Calculated properties

| compound | space group | system | theory | remark | result |
|---|---|---|---|---|---|
| HgCsN3O6 | R3, #146 | (0001) in-plane biaxial strain of -4.5%, no out-of-plane cell relaxation | HSE06+BSE | - | binding energy of the first direct exciton 1.966 eV |
| cubic perovskite MnTlF3 | - | +2% [001] uniaxial strain, lateral dimensions fixed | DFT-PBEsol | doubtful | hole eff. mass (directional harmonic avg.) 2.895 m_0 |
| MgIn2SiSn2 | Ibam, #72 | - | DFT-PBEsol | - | ΔE_f 0.08 eV atom⁻¹ |
| PtTaF6 | C2/m | - | TASK | - | DOS near E_F (about ±0.2 eV) 0.500 states/eV per atom |